Calculated properties

HSE06 on r²SCAN geometries predicts that In on Si's site at the C core of the basal 90° Shockley partial in SiC in P63mc (4H polytype, Burgers vector 1/3⟨1-100⟩, line along ⟨11-20⟩, glide plane (0001), core structure: glide set, with the single-period reconstruction, one defect per 12.3 Å of line) (remark: the same calculation in r2SCAN missed its lab check in Si) has a binding energy to the dislocation (positive if they attract, Fermi level 0.51 eV above the valence band) of 1.52 eV and a binding energy to the dislocation (positive if they attract, Fermi level 2.61 eV above the valence band) of 1.10 eV.
r2SCAN predicts that Re on Si's site at the 90° Shockley partial in Si in Fd-3m (Burgers vector 1/6⟨112⟩, line along ⟨110⟩, glide plane (111), core structure: glide set, with the single-period reconstruction, one defect per 15.4 Å of line) (remark: this method missed its lab check) has a binding energy to the dislocation (positive if they attract, charge -1) of 1.09 eV and a binding energy to the dislocation (positive if they attract, charge 0) of 1.24 eV.